Ge2Si7C (Imm2), +4.5% shear strain between [010] and [100]
functional: DFT-r2SCAN
average nearest-neighbor distance ⟨dNN⟩: 2.260 angstrom
shortest Ge–X distance (X in the first shell): 2.175 angstrom
longest Ge–neighbour distance in the first coordination sphere: 2.359 angstrom

VTi2Si2C5 (P3m1), on the lattice of NbTi2Si2C5
functional: DFT-HSE06
theoretical Eg: 0.00 eV